First-principles data

BiCu3O2(SeO3)2Br (space group Pmmn) / r²SCAN+rVV10 / first-order pressure coefficient of the electronic gap: 13.0 meV/GPa / theoretical V(dE_g/dV): -0.88 eV / theoretical logarithmic volume derivative of the minimum direct bandgap: -1.34 eV / relative change in magnetic moment per unit volumetric strain, (dM/M)/(dV/V): 0.07 / bulk modulus: 67.6 GPa
Rb3BiCl6 (space group P21/c, #14) / r²SCAN+rVV10 shifted to the HSE06 gap / refractive index n for 589 nm light polarised at 3° to the c axis: 1.77 / refractive index at 589 nm nearly parallel to a*: 1.78 / refractive index nb at 589 nm: 1.78